First-principles data

According to rev-vdW-DF2//r2SCAN+rVV10, bis(ethylcyclopentadienyl)ruthenium adsorbed on a full inhibitor layer of 1-octanethiol (bound by OctSH → C8H17S* + ½ H2; 5.7 per nm²) on bare Ru(0001) (1.57 nm² cell) (remark: not checked against measurements) has a molecular adsorption energy (negative if bound) of -0.38 eV.
According to ωB97M-V//r2SCAN+rVV10, H2 adsorbed on amorphous HfO2 with an OH density of 6.7 nm⁻², functionalized through Mo(cht)(CO)3 → Mo(cht)(CO)2* + CO, cht = cycloheptatriene (1.19 nm² periodic slab model) (remark: not checked against measurements; one patch of a glass that a learned potential made; the precursor's own reaction is doubtful; the reference surface relaxed to a lower form) has a molecular adsorption energy (negative if bound) of -0.12 eV.
At the RPBE//r2SCAN+rVV10 level, (1,3-cyclohexadiene)(p-cymene)ruthenium adsorbed on O-terminated TiN(111) with 1 ML O on the sites of the next N layer and H on 1/3 of the O atoms (0.93 nm² periodic slab model) (remark: not checked against measurements; crowded by its periodic images) shows a molecular adsorption energy (negative if bound) of 0.36 eV.
According to optB88-vdW//r2SCAN+rVV10, tricarbonyl(trimethylenemethane)ruthenium adsorbed on a full inhibitor layer of aniline (bound by aniline → C6H6N* + ½ H2; 3.5 per nm²), less one molecule per cell, on W(110) surface covered by half a monolayer of oxygen on triply coordinated sites in a (2×1) pattern (1.70 nm² periodic slab model) (remark: not checked against measurements) has a molecular adsorption energy (negative if bound) of -1.13 eV.
At the ωB97M-V//r2SCAN+rVV10 level, methoxo(methyl)bis(methylcyclopentadienyl)hafnium adsorbed on α-cristobalite SiO2(101) with 4.9 Cl per nm² (1.63 nm² cell) (remark: not checked against measurements) shows a molecular adsorption energy (negative if bound) of -0.75 eV.
According to rev-vdW-DF2//r2SCAN+rVV10, (cyclopentadienyl)tris(dimethylamido)hafnium adsorbed on 4H-SiC(0001), with one H on each top Si atom (0.98 nm² cell) (remark: not checked against measurements; on the hexagonally stacked one of this polytype's two terraces) has a molecular adsorption energy (negative if bound) of -0.58 eV.
According to r2SCAN+rVV10, (cyclopentadienyl)trimethoxohafnium adsorbed on a full inhibitor layer of butanethiol (bound by BuSH → C4H9S* + ½ H2; 6.1 per nm²), less one molecule per cell, on bare Cu(111) (1.48 nm² cell) (remark: not checked against measurements) has a molecular adsorption energy (negative if bound) of -0.83 eV.